DFT results

| Formula | Space group | System | Method | Remark | Isotropic hyperfine parameter a for zirconium-91 [MHz] |
|---|---|---|---|---|---|
| monoclinic ZrO2 | P21/c | Mg on Zr's site next to N on O's site, charge 0, spin 1/2, on the O site with 3 Zr at a mean 2.09 Å, about C1 symmetry, nucleus: Zr with 7 O at 2.06 to 2.28 Å, 3.02 Å from the atom with the most spin | DD-PBE0 on HSE06 geometries | the isotropic part is numerically unsure by about 3 MHz; the isotropic part lacks core polarization | -15.1 |